Computed values

Task: estimate the r²SCAN result for the (211) surface of TaCu3 (Fm-3m).
Answer: surface formation energy 2.26 J/m2

Q: What does HSE give for tetragonal ordered CdGe<sub>0.5</sub>Si<sub>0.5</sub>As<sub>2</sub> (No. 82)?
A: The computed E<sub>gap</sub> is 0.93 eV.

Task: estimate the r²SCAN result for the (100) surface of K2HgSnTe4 (I-42m).
Answer: VBM depth below vacuum 5.50 eV

Q: What does HSE06+D3 give for orthorhombic BaSnS<sub>3</sub> (No. 62)?
A: The formation energy is -1.39 eV per atom.

Task: estimate the r²SCAN result for tetragonal Pt<sub>2</sub>CuIn (No. 123).
Answer: magnetization M 0.00 μ_B/atom

Task: estimate the r²SCAN result for orthorhombic W<sub>2</sub>Si (No. 70).
Answer: formation energy -0.16 eV per atom

Q: What does r²SCAN give for the (132) surface plane of orthorhombic Mn<sub>6</sub>Co<sub>5</sub>Ga (No. 65)?
A: The E<sub>vac</sub> − E<sub>F</sub> is 4.31 eV.

Q: What does r²SCAN give for rhombohedral Ti<sub>2</sub>TaMo<sub>2</sub> (No. 166)?
A: The cell volume per atom is 16.4 Å³ per atom.

Task: estimate the PBEsol+DMFT at 600 K with a fixed double counting, paramagnetic result for orthorhombic Ti<sub>5</sub>Sn (No. 65).
Answer: gap in the paramagnetic DMFT spectral function 0.0 eV, correlation-induced mass enhancement calculated with DMFT 1.33, DMFT electronic specific heat coefficient per formula unit 18.8 mJ/(mol K²), largest equal-time local moment along one axis in DMFT 1.73 Bohr magnetons and largest screened local moment along one axis from paramagnetic DMFT 0.54 Bohr magnetons

Task: estimate the r²SCAN result for anti-bixbyite Mg<sub>3</sub>N<sub>2</sub>.
Answer: cell volume per atom 12.2 Å³ per atom

Q: What does r2SCAN+U give for KYMnWO6 (P21)?
A: The cell volume per atom is 12.6 Å³ per atom.

Task: estimate the r2SCAN+rVV10 result for LaNiRhIn (Pmma).
Answer: K<sub>0</sub> 89 GPa

Q: What does HSE06, on r2SCAN+rVV10's cells give for cubic Ho<sub>3</sub>ScO<sub>6</sub> (No. 206) (remark: 4f levels left out)?
A: The HSE06 bandgap deformation potential dE_g/dlnV is -2.75 eV and the dE_g/dP (HSE06) is 16.7 meV per GPa.

Task: estimate the r²SCAN result for the (102) surface plane of orthorhombic Y<sub>2</sub>Ru (No. 62).
Answer: E<sub>vac</sub> − E<sub>F</sub> 2.94 eV

Task: estimate the r²SCAN result for rhombohedral In<sub>2</sub>S<sub>3</sub> (No. 167).
Answer: shear modulus G 28 GPa and elastic modulus 75 GPa

Task: estimate the r²SCAN result for tetragonal MnFeGa<sub>2</sub> (No. 123).
Answer: shear modulus G 69 GPa and elastic modulus 175 GPa

Task: estimate the r²SCAN result for triclinic KSnO<sub>2</sub> (No. 2).
Answer: computed E<sub>gap</sub> 2.98 eV

Q: What does r²SCAN give for cubic NdMgNi<sub>4</sub>H<sub>7</sub> (No. 216) (remark: 4f moments left out; the magnetic order is undecided)?
A: The magnetization M is 0.08 μ_B/atom.

Q: What does r²SCAN give for Ca2SF2 (P-3m1)?
A: The cell volume per atom is 17.3 Å³ per atom.

Task: estimate the r²SCAN result for trigonal V<sub>2</sub>Mn<sub>3</sub>Ga (No. 164).
Answer: formation energy -0.30 eV per atom

Q: What does diffusion Monte Carlo on cohesion (with LDA's fixed nodes, against r2SCAN) give for cubic antiperovskite Mg<sub>3</sub>AsN?
A: The DMC correction to E<sub>coh</sub> is -0.13 eV per atom.

Task: estimate the r2SCAN+rVV10 result for rhombohedral BaLaMgRuO<sub>6</sub> (No. 146).
Answer: magnetization M 0.00 μ_B/atom

Q: What does r²SCAN give for tetragonal VNi<sub>15</sub>Sn<sub>4</sub> (No. 123)?
A: The cell volume per atom is 12.2 Å³ per atom.

Task: estimate the r²SCAN result for orthorhombic Ba<sub>2</sub>Rh<sub>3</sub>Sn<sub>5</sub> (No. 72).
Answer: shear modulus G 27 GPa and elastic modulus 71 GPa

Task: estimate the r²SCAN result for monoclinic Ca<sub>2</sub>NdFeO<sub>6</sub> (No. 7) (remark: 4f moments left out).
Answer: maximum local magnetic moment 2.41 Bohr magnetons, magnetisation μ<sub>0M</sub> 0.00 T and energy by which FM order is favored over the best competing order -4 meV per magnetic atom

Task: estimate the r²SCAN result for the (100) surface of Sc2Ni2Sn (P4/mbm) (no spin).
Answer: E<sub>vac</sub> − E<sub>F</sub> 3.32 eV

Q: What does r²SCAN give for orthorhombic Mg(OH)F (No. 62)?
A: The magnetization M is 0.00 μ_B/atom.

Task: estimate the r²SCAN result for Fe2MnSi (Fm-3m).
Answer: D<sub>calc</sub> 7.49 g/cm3, decomposition energy (negative if stable) 85 meV per atom, atomization energy per atom 4.49 eV per atom and electronic DOS g(E<sub>F</sub>) 0.58 per eV per atom

Q: What does r2SCAN+U give for monoclinic Ba<sub>2</sub>CeMnO<sub>5</sub> (No. 14)?
A: The formation energy is -3.01 eV per atom.

Task: estimate the r²SCAN result for monoclinic SrLaZnRuO<sub>6</sub> (No. 7).
Answer: magnetization M 0.00 μ_B/atom

Task: estimate the HSE result for monoclinic SrAlSiN<sub>3</sub> (No. 4).
Answer: cell volume per atom 12.2 Å³ per atom

Q: What does r²SCAN give for tetragonal CaPd<sub>5</sub>As<sub>2</sub> (No. 139)?
A: The D<sub>calc</sub> is 8.77 g/cm3, the decomposition energy (negative if stable) is 214 meV per atom and the electronic DOS g(E<sub>F</sub>) is 0.65 per eV per atom.